a-InGaZnO (In:Ga:Zn = 2:1:3), O atom (bonded to 1 In, 1 Ga and 1 Zn; 2.83 Å from the defect) at an O vacancy holding two H (charge +2; as one H on metal and a hydroxyl; the missing O was bonded to 2 In and 2 Zn; nearest metals In at 2.1 Å, In at 2.2 Å, Zn at 2.6 Å, Zn at 3.1 Å and Zn at 3.2 Å) by r²SCAN (remark: such values missed their lab check; a learned potential made the glass) -> ¹⁷O quadrupole coupling C_Q (eQV_zz/h) 5.03 MHz, electric field gradient asymmetry parameter 0.41